Task: estimate the PBE0-D3(BJ)/SMD//B3LYP-D4 result for the wet chemical oxidation of the Ge-S bond in GeS$_2$ (cluster model GeH$_2$(OH)-SGeH$_3$) by aqueous Br$_2$ (3 additional explicit waters, etchant concentration 1 mol L⁻¹, via a stepwise oxidation mechanism, not the lowest route located) (remark: this method missed its lab check; rough, as a constrained structure stands in for a saddle; the vibrations don't confirm a saddle).
Answer: maximum Gibbs energy rise from the reactants or any minimum to a later transition state at 25 °C 26.5 kJ mol⁻¹

Task: estimate the LC-ωPBE-D3(BJ)/SMD//B3LYP-D4 result for the aqueous cleavage of the Sn-O bond of Sn(OH)3-OZn(OH)(H2O)2 (a cluster model of an oxide of In, Ga, Zn or Sn, such as IGZO or ITO) by acid hydrolysis with H3O⁺ (hydrolysis in 1 M etchant with 3 extra explicit solvent waters) (remark: this method missed its lab check; the metal has fewer neighbors than in many solids, so may react far more easily than its film; the metal may hold too few waters; ωB97M-V's barriers on metals are below measured ones; forms with a further bridge, which can be much lower, were left out).
Answer: maximum Gibbs energy rise from the reactants or any minimum to a later transition state at 25 °C 73.1 kJ mol⁻¹ and log10 of the pseudo-first-order Eyring rate constant per bond in s⁻¹ at 25 °C and 1 mol/L etchant 0.0